| crystal | space group | case | functional | remark | surface energy [J/m²] |
|---|---|---|---|---|---|
| Ag3InGa3(0001) surface | P6_3/mmc | 7.1 Å thick | r2SCAN | - | 0.5 |
| CrIr(101) surface | P4/mmm | 6.4 Å thick | PBEsol | doubtful | 2.9 |